First-principles data

| Compound | System | Method | Remark | Result |
|---|---|---|---|---|
| the aqueous cleavage of the Si-Si bond of SiH(OH)-SiH2 in the ring SiH(OH)(SiH2)4 (a cluster model of amorphous silicon) by F⁻ | 3 further explicit waters, etchant at 1 mol/L, associative path | r2SCAN-D4/SMD//B3LYP-D4 | this method missed its lab check; the change with temperature is unreliable | log10 of the Eyring rate per bond in s⁻¹ (80 °C, 1 mol/L of etchant) 5.5 |
| rupture of the Ge–H bond in GeH(GeH<sub>3</sub>)(OH)-H (a cluster representing germanium) on reaction with HF<sub>2</sub>⁻ in aqueous medium | direct mechanism with no adduct intermediate, 3 additional explicit waters, etchant concentration 1 mol/L | ωB97M-V/C-PCM//B3LYP-D4 | this method missed its lab check; the change with temperature is unreliable; ωB97M-V's barriers for Ge and SiGe are far above those from measured etch rates | log10 of the Eyring rate per bond in s⁻¹ (80 °C, 1 mol/L of etchant) -6.3 |
| the aqueous cleavage of the Si-C bond of Si(OH)3-CH3 (a cluster model of a low-k organosilicate) by OH⁻ | 3 further explicit waters, etchant at 1 mol/L, associative path | ωB97M-V/C-PCM//B3LYP-D4 | this method missed its lab check; the change with temperature is unreliable | log10 of the Eyring rate per bond in s⁻¹ (80 °C, 1 mol/L of etchant) -5.6 |
| Zr silicate Zr-O scission by H<sub>2</sub>O<sub>2</sub>(aq) (cluster model Zr(OH)<sub>3</sub>-OSi(OH)<sub>3</sub>, no O-O scission) | 3 additional explicit waters, etchant concentration 1 mol/L, via initial coordination of the entering group to the metal | r2SCAN-D4/SMD//B3LYP-D4 | this method missed its lab check; the change with temperature is unreliable; the metal has fewer neighbors than in many solids, so may react far more easily than its film; the metal may hold too few waters; ωB97M-V's barriers on metals are below measured ones; forms with a further bridge, which can be much lower, were left out | log10 of the Eyring rate per bond in s⁻¹ (80 °C, 1 mol/L of etchant) 7.4 |
| Si–F bond scission by OH⁻(aq) in the Si(SiH<sub>3</sub>)<sub>3</sub>–F cluster representing a halogen-etched Si surface | 3 extra explicit H2O, [etchant] = 1 M, associative pathway | PBE0-D3(BJ)/SMD//B3LYP-D4 | this method missed its lab check; the change with temperature is unreliable; rough, as its top isn't a saddle | log10 of the Eyring rate per bond in s⁻¹ (80 °C, 1 mol/L of etchant) 7.7 |
| the aqueous cleavage of the Si-O bond of Si(OH)3-OTi(OH)3 (a cluster model of a silicate of Ti) by F⁻ | 3 further explicit waters, etchant at 1 mol/L, associative path | PBE0-D3(BJ)/SMD//B3LYP-D4 | this method missed its lab check; the change with temperature is unreliable; the metal has fewer neighbors than in many solids, so may react far more easily than its film; the metal may hold too few waters; forms with a further bridge, which can be much lower, were left out | log10 of the Eyring rate per bond in s⁻¹ (80 °C, 1 mol/L of etchant) 4.6 |
| the aqueous cleavage of the Si-O bond of SiF2-O in the ring SiF2O(SiH2O)4 (a cluster model of SiO2) by H3PO4 | 3 further explicit waters, etchant at 1 mol/L, associative path | r2SCAN-D4/SMD//B3LYP-D4 | this method missed its lab check; the change with temperature is unreliable | log10 of the Eyring rate per bond in s⁻¹ (80 °C, 1 mol/L of etchant) 4.2; log10 of the Eyring rate per bond in s⁻¹ (160 °C, 1 mol/L of etchant) 3.7 |
| the aqueous cleavage of the Ge-O bond of Ge(OH)3-OSiH3 (a cluster model of SiGe's oxide) by acetic acid | 3 further explicit waters, etchant at 1 mol/L, associative path | PBE0-D3(BJ)/SMD//B3LYP-D4 | this method missed its lab check; the change with temperature is unreliable | log10 of the Eyring rate per bond in s⁻¹ (80 °C, 1 mol/L of etchant) 3.0 |
| the aqueous cleavage of the Si-O bond of Si(OH)3-OSn(OH)3 (a cluster model of a silicate of Sn) by HF2⁻ | 3 further explicit waters, etchant at 1 mol/L, associative path | LC-ωPBE-D3(BJ)/SMD//B3LYP-D4 | this method missed its lab check; the change with temperature is unreliable; the metal has fewer neighbors than in many solids, so may react far more easily than its film; the metal may hold too few waters; forms with a further bridge, which can be much lower, were left out | log10 of the Eyring rate per bond in s⁻¹ (80 °C, 1 mol/L of etchant) 6.0 |
| the aqueous cleavage of the Si-F bond of Si(OSiH3)2(OH)-F (a cluster model of fluorinated SiO2) by acid hydrolysis with H3O⁺ | 3 further explicit waters, etchant at 1 mol/L, associative path | LC-ωPBE-D3(BJ)/SMD//B3LYP-D4 | this method missed its lab check; the change with temperature is unreliable; probably too high, as the hydronium must stay beside the bond | log10 of the Eyring rate per bond in s⁻¹ (80 °C, 1 mol/L of etchant) -2.3; log10 of the Eyring rate per bond in s⁻¹ (160 °C, 1 mol/L of etchant) -1.2 |
| acetic acid-induced Si–O scission in Si(OSiH<sub>3</sub>)<sub>2</sub>(OH)-OSiH<sub>3</sub> (a cluster mimicking SiO<sub>2</sub>) in aqueous medium | 3 extra explicit H2O, [etchant] = 1 M, associative pathway | ωB97M-V/C-PCM//B3LYP-D4 | this method missed its lab check; the change with temperature is unreliable | log10 of the Eyring rate per bond in s⁻¹ (80 °C, 1 mol/L of etchant) -2.2 |
| Si(NHSiH<sub>3</sub>)(NH<sub>2</sub>)<sub>2</sub>-NH<sub>2</sub> + H<sub>3</sub>O⁺ acid hydrolysis reaction in water (Si–N cleavage, silicon nitride cluster model) | 3 extra explicit H2O, [etchant] = 1 M, associative pathway | r2SCAN-D4/SMD//B3LYP-D4 | this method missed its lab check; the change with temperature is unreliable; ωB97M-V's Si-N barriers are far below those from measured etch rates | log10 of the Eyring rate per bond in s⁻¹ (80 °C, 1 mol/L of etchant) 8.8; log10 of the Eyring rate per bond in s⁻¹ (160 °C, 1 mol/L of etchant) 9.8 |